## ThBa2NaAs3 in Cc, no. 9
r2SCAN+rVV10 results
magnetic moment: 0.00 μB per atom

## ScBiRa2O6 in Fm-3m, no. 225
DFT-r2SCAN results
magnetic moment: 0.00 μB per atom

## WScGdO6 in P21, no. 4
r2SCAN+U results
remark: the magnetic order is undecided
magnetic moment: 0.00 μB per atom

## cotunnite-type stannous chloride
r2SCAN+rVV10 results
magnetic moment: 0.00 μB per atom

## Zn3CuZr2 in P6/mmm, no. 191
DFT-PBE results
magnetic moment: 0.00 μB per atom

## Ba2LiSb in Fm-3m, no. 225
r2SCAN+rVV10 results
magnetic moment: 0.00 μB per atom

## ordered Sr0.5Ca0.5CrP in P4mm, no. 99
DFT-r2SCAN results
magnetic moment: 0.00 μB per atom

## ScFeO3 in R3m, no. 160
r2SCAN+U results
magnetic moment: 0.00 μB per atom

## L10 PtV
DFT-PBE results
magnetic moment: 0.00 μB per atom

## rhombohedral aluminum carbide
DFT-PBE results
magnetic moment: 0.00 μB per atom

## VCs3F5 in P63/mcm, no. 193
r2SCAN+U results
magnetic moment: 0.00 μB per atom

## In3Pd4Tm in P4/mmm, no. 123
DFT-PBE results
remark: 4f moments left out
magnetic moment: 0.00 μB per atom

## CoCsO2 in Cmce, no. 64
DFT-r2SCAN results
magnetic moment: 0.00 μB per atom

## γ-lithium boron nitride
DFT-r2SCAN results
magnetic moment: 0.00 μB per atom

## Ca2OsH6 in Fm-3m
DFT-PBE results
magnetic moment: 0.00 μB per atom

## mercury(II) bromide iodide (HgIBr) in Cmc21, no. 36
r2SCAN+D4 results
magnetic moment: 0.00 μB per atom

## SrNa2C in Fm-3m, no. 225
r2SCAN+rVV10 results
magnetic moment: 0.00 μB per atom

## TaLiAs2 in I-42d, no. 122
r2SCAN+rVV10 results
magnetic moment: 0.00 μB per atom

## lithium lanthanum orthosilicate (LiLaSiO4) in Cc, no. 9
DFT-r2SCAN results
magnetic moment: 0.00 μB per atom

## iron(II) molybdate (FeMoO4) in I4/mmm, no. 139
r2SCAN+U results
magnetic moment: 0.10 μB per atom

## Ca2FeRuB2 in P-4m2
r2SCAN+rVV10 results
magnetic moment: 0.33 μB per atom

## SnGeSe2 in Pmc21
DFT-PBE results
magnetic moment: 0.00 μB per atom

## HfMnSb in P63/mmc
DFT-r2SCAN results
magnetic moment: 1.01 μB per atom

## ZnGdI5 in C2/c, no. 15
DFT-r2SCAN results
remark: the magnetic order is undecided
magnetic moment: 0.00 μB per atom